Ru2Al3 (No. 139), isolated [110] nanowire with a diameter of 1.21 nm, made, 37 atoms per repeat, as Al22Ru15, 300 K, current along the wire
functional: RPBE on rescaled r2SCAN geometries
remark: not checked against measurements; functionals differ widely on its moments
ballistic conductance (Fermi level shifted by -0.2 eV): 5.34 G₀
ballistic conductance (Fermi level shifted by -0.1 eV): 5.46 G₀
ballistic conductance (Fermi level shifted by +0.1 eV): 6.21 G₀
ballistic conductance (Fermi level shifted by +0.2 eV): 6.24 G₀

Ni (No. 225), isolated [100] nanowire with a diameter of 0.48 nm, made, 6 atoms per repeat, 300 K, current along the wire
functional: r2SCAN on rescaled PBEsol geometries
remark: not checked against measurements
ballistic conductance (Fermi level shifted by -0.2 eV): 3.43 G₀
ballistic conductance (Fermi level shifted by -0.1 eV): 3.08 G₀
ballistic conductance (Fermi level shifted by +0.1 eV): 2.97 G₀
ballistic conductance (Fermi level shifted by +0.2 eV): 3.00 G₀

NiAl (No. 221), isolated [111] nanowire with a diameter of 1.92 nm, made, 122 atoms per repeat, as Al61Ni61, 300 K, current along the wire
functional: PBEsol on rescaled r2SCAN geometries
remark: not checked against measurements
ballistic conductance: 29.1 G₀
ballistic conductance per cross-sectional area: 0.782 ×10¹⁵ S/m²
ratio to the bulk's ballistic conductance per area: 0.722
ratio to the bulk's conductivity (at the same constant relaxation time): 0.467

Cu2Al3 (No. 164), isolated [10-10] nanowire with a diameter of 0.62 nm, made, 15 atoms per repeat, as Al9Cu6, 300 K, current along the wire
functional: PBEsol on rescaled r2SCAN geometries
remark: not checked against measurements; run without spin, though it may be magnetic
ballistic conductance: 3.13 G₀
ballistic conductance per cross-sectional area: 0.792 ×10¹⁵ S/m²
ratio to the bulk's ballistic conductance per area: 1.34
ratio to the bulk's conductivity (at the same constant relaxation time): 0.499

PdSi (Pnma), free-standing 1.36 nm diameter [010] nanowire, 34 atoms per repeat, as Pd17Si17, 300 K, current along the wire
functional: r²SCAN
remark: not checked against measurements
ballistic conductance: 7.60 G₀
ballistic conductance per cross-sectional area: 0.404 ×10¹⁵ S/m²
ratio to the bulk's ballistic conductance per area: 0.822
ratio to the bulk's conductivity (at the same constant relaxation time): 0.470

HfN (No. 225), isolated [111] nanowire with a diameter of 0.43 nm, made, 10 atoms per repeat, as Hf5N5, 300 K, current along the wire
functional: RPBE on rescaled r2SCAN geometries
remark: not checked against measurements
ballistic conductance (Fermi level shifted by -0.2 eV): 0.414 G₀
ballistic conductance (Fermi level shifted by -0.1 eV): 0.0541 G₀
ballistic conductance (Fermi level shifted by +0.1 eV): 0.0221 G₀
ballistic conductance (Fermi level shifted by +0.2 eV): 0.395 G₀

Ni2Al3 (P-3m1), free-standing 0.84 nm diameter [0001] nanowire, 20 atoms per repeat, as Al12Ni8, 300 K, current along the wire
functional: PBEsol on rescaled r2SCAN geometries
remark: not checked against measurements
ballistic conductance: 7.37 G₀
ballistic conductance per cross-sectional area: 1.03 ×10¹⁵ S/m²
ratio to the bulk's ballistic conductance per area: 2.23
ratio to the bulk's conductivity (at the same constant relaxation time): 1.18

Ru2Si (No. 62), isolated [100] nanowire with a diameter of 0.87 nm, made, 24 atoms per repeat, as Ru16Si8, 300 K, current along the wire
functional: PBEsol on rescaled r2SCAN geometries
remark: not checked against measurements; partly reconstructed from the ideal cut
ballistic conductance: 2.68 G₀
ballistic conductance per cross-sectional area: 0.353 ×10¹⁵ S/m²
ratio to the bulk's ballistic conductance per area: 0.685
ratio to the bulk's conductivity (at the same constant relaxation time): 0.652

TaSi2 (P6222), free-standing 0.83 nm diameter [2-1-10] nanowire, 18 atoms per repeat, as Ta6Si12, 300 K, current along the wire
functional: PBEsol on rescaled r2SCAN geometries
remark: not checked against measurements; partly reconstructed from the ideal cut
ballistic conductance (Fermi level shifted by -0.2 eV): 3.74 G₀
ballistic conductance (Fermi level shifted by -0.1 eV): 4.54 G₀
ballistic conductance (Fermi level shifted by +0.1 eV): 2.29 G₀
ballistic conductance (Fermi level shifted by +0.2 eV): 3.02 G₀

NbSi2 (P6222), free-standing 1.18 nm diameter [2-1-10] nanowire, 36 atoms per repeat, as Nb12Si24, 300 K, current along the wire
functional: PBEsol + non-self-consistent spin-orbit coupling on rescaled r2SCAN geometries
remark: not checked against measurements; partly reconstructed from the ideal cut; functionals differ widely on its moments; its moments gain little, and may vanish with more k-points; run without spin, though it may be magnetic
ballistic conductance (Fermi level shifted by -0.2 eV): 2.45 G₀
ballistic conductance (Fermi level shifted by -0.1 eV): 1.78 G₀
ballistic conductance (Fermi level shifted by +0.1 eV): 2.30 G₀
ballistic conductance (Fermi level shifted by +0.2 eV): 2.20 G₀

TiSi2 (No. 70), isolated [100] nanowire with a diameter of 1.57 nm, made, with a the shortest axis and c the longest, 66 atoms per repeat, as Ti22Si44, 300 K, current along the wire
functional: r²SCAN
remark: not checked against measurements; partly reconstructed from the ideal cut
ballistic conductance: 10.6 G₀
ballistic conductance per cross-sectional area: 0.424 ×10¹⁵ S/m²
ratio to the bulk's ballistic conductance per area: 0.633
ratio to the bulk's conductivity (at the same constant relaxation time): 0.307

HfSi2 (No. 63), isolated [001] nanowire with a diameter of 0.92 nm, made, 15 atoms per repeat, as Hf5Si10, 300 K, current along the wire
functional: r²SCAN
remark: not checked against measurements; partly reconstructed from the ideal cut; magnetic here, unlike the bulk, perhaps spuriously; very sensitive to the Fermi level
ballistic conductance (Fermi level shifted by -0.2 eV): 3.27 G₀
ballistic conductance (Fermi level shifted by -0.1 eV): 2.85 G₀
ballistic conductance (Fermi level shifted by +0.1 eV): 2.37 G₀
ballistic conductance (Fermi level shifted by +0.2 eV): 2.79 G₀